Simulation summary

Formula; Space group; Functional; Result
rhombohedral GaFe3O6; R3; SCAN; "density of states within about 0.4 eV of the Fermi level 0.447 states/eV per atom; spin polarisation near the Fermi level -28.30 %; largest spin moment on one atom 4.019 μB"
monoclinic ordered Ga1.5Al1.5AsN2; Cm; HSE06@PBE; computed band gap 2.65 eV